First-principles data

Within DFT-PBEsol, V2PaSi2C(101) surface (space group P4/mmm) is found to have an E_surf of 2.44 J m-2.
Within DFT (r2SCAN), W3AlN6(0001) surface (space group P63/mcm) is found to have an E_surf of 1.28 J m-2.
ZrAlSc4N4(21-30) surface (space group P63/mmc) was studied in r2SCAN+rVV10, where its E_surf equals 2.21 J m-2.
Pr3Si2(0001) surface (space group R-3) was studied in DFT-PBEsol, where its E_surf equals 0.97 J m-2.
Sn7O8(100) surface (space group P21/c) was studied in DFT (r2SCAN), where its E_surf equals 0.07 J m-2.
Within DFT (r2SCAN), Sc2CsOTe2(001) surface (space group P4/mmm) is found to have an E_surf of 0.26 J m-2.
Within DFT (r2SCAN), the (110) surface of TaFeSi2 (space group Pbam) is found to have an E_surf of 2.15 J m-2.
Within DFT (r2SCAN), the (211) surface of Bi3IrO6 (space group Ia-3) (remark: perhaps lowered by a distortion) is found to have an E_surf of 0.26 J m-2.
Within r2SCAN+D4, BiLiSeI2(0001) surface (space group P3m1) (same orientation, cut at a different position) (remark: may be polar) is found to have an E_surf of 0.22 J m-2.
Within DFT (r2SCAN), the (01-1) surface of SrCeGd11Cu3O24 (space group P1) is found to have an E_surf of 0.88 J m-2.
Within DFT (r2SCAN), Mo2SiC(10-11) surface (space group P63/mmc) is found to have an E_surf of 1.59 J m-2.
Within r2SCAN+rVV10, the (001) surface of Li2W5S12 (space group P2) is found to have an E_surf of 0.11 J m-2.
Within DFT (r2SCAN), ZrSr2SiO6(311) surface (space group Fm-3m) is found to have an E_surf of 1.28 J m-2.
Within DFT (r2SCAN), Al3NbTi2(100) surface (space group Cmmm) is found to have an E_surf of 1.84 J m-2.
AlPt2Ti2Sb(201) surface (space group P-4m2) was studied in DFT (r2SCAN) (remark: may be polar), where its E_surf equals 1.75 J m-2.
The (33-1) surface of NaSrSiTe3 (space group C2/m) was studied in DFT (r2SCAN), where its E_surf equals 0.35 J m-2.
Within DFT (r2SCAN), the (100) surface of Sm5NiBi2 (space group I4/mcm) is found to have an E_surf of 0.68 J m-2.
Within r2SCAN+rVV10, GeF2(021) surface (space group P212121) is found to have an E_surf of 0.26 J m-2.
Zr2Al2S2F7(001) surface (space group I4/mmm) was studied in DFT (r2SCAN), where its E_surf equals 0.86 J m-2.
Al7GaLa7PbO24(01-1) surface (space group P1) was studied in DFT (r2SCAN), where its E_surf equals 1.55 J m-2.
The (221) surface of TaO (space group Pm-3m) was studied in DFT-PBEsol, where its E_surf equals 2.58 J m-2.
FeTaAs(111) surface (space group F-43m) (treated as non-magnetic) was studied in DFT (r2SCAN) (remark: may be polar), where its E_surf equals 2.26 J m-2.
Zr9N10(0001) surface (space group P63/mmc) was studied in DFT (r2SCAN), where its E_surf equals 0.34 J m-2.
The (11-1) surface of Hg6Si2O7 (space group C2/m) was studied in DFT (r2SCAN), where its E_surf equals 0.44 J m-2.